With PBE0-D3(BJ)//ωB97X-D3(BJ), we obtain for the gas-phase dissociative electron attachment e⁻ + Si(NMe2)3(OMe) → Si(NMe2)3 + OCH3⁻ (remark: not checked against measurements) a thermochemical threshold at 0 K of 3.49 eV.

Calculations on MoO2(HCl)(NH2)* on the Mo/N-terminated β-Mo2N(001) surface with rev-vdW-DF2 (remark: a bond is so stretched that an adsorbate may be little more than its pieces; some starts fell apart, so it may be short-lived) yield a net Bader charge of the adsorbate of -1.03 e, a ΔΦ (after minus before adsorption) at one adsorbate per 1.08 nm² of 0.09 eV and a highest harmonic vibrational frequency of the adsorbate of 3429 cm^-1.

With rev-vdW-DF2//r2SCAN+rVV10, we obtain for 1,2,4-triazole adsorbed on β-Si3N4(0001) with 6.0 NH2 and 6.0 NH per nm² (non-dissociative adsorption, θ = 0.67 nm⁻²) (remark: not checked against measurements) an E_slab+ads − E_slab − E_ads,free of -0.63 eV.

Calculations on the addition reaction MoO2F2 + BCl3 → MoO(BCl2O)ClF2 in the gas phase with PW6B95-D3(BJ)//ωB97X-D3(BJ) (remark: not checked against measurements) yield a ΔH of reaction at 298 K of -79.1 kJ mol⁻¹.